First-principles data

Task: estimate the PBEsol ΔSCF on r2SCAN+rVV10 geometries result for a surface Ti atom (bonded to 7 Si, and to N of the adsorbate; 0.2 Å above the adsorbate-free surface's top heavy atom; one of 2 alike) beside intact adsorbed Ta(NtBu)(NEt2)3 on bare C54-TiSi2(001) (coverage 0.64 per nm²) (remark: its lab check passed, but had no case like this; the thin slab distorts; the surface is metastable, as it has a lower form; partly dissociated, with a bond stretched by over 18%; its calibration, in a metal, may not carry over; at best metastable, as a reacted form is lower; a bond of the surface opens).
Answer: Ti 2p3/2 core-level binding energy (CLBE, Fermi-level reference, aligned to one measured peak) 454.04 eV

Task: estimate the RPBE ΔSCF on r2SCAN+rVV10 geometries result for a surface Ti atom (bonded to 5 N, and to Cl of the adsorbate; 0.1 Å below the adsorbate-free surface's top heavy atom; one of 4 alike) beside the adsorbed product of the step Si2Cl6 → SiCl3* + SiCl3* (SiCl3 = trichlorosilyl) on clean TiN(100) slab (surface coverage 0.86 nm⁻²) (remark: its lab check passed, but had no case like this; its calibration, in a metal, may not carry over; the product may have lower forms).
Answer: Ti 2p3/2 core-level binding energy (CLBE, Fermi-level reference, aligned to one measured peak) 454.93 eV